At the DFT (PBEsol) level, trigonal Mn$_3$CdTe$_4$ (space group No. 164) (at 1.5 GPa) shows a largest on-site spin moment of 4.308 μB.
At the DFT (PBE) level, K2TaNbO6 (space group P4mm) (+1.5% uniaxial strain along [100], other dimensions held) shows a mean nearest-neighbour distance of 2.127 Å, a minimum first-shell distance around O of 1.876 Å and a maximum first-shell bond length around oxygen of 2.040 Å.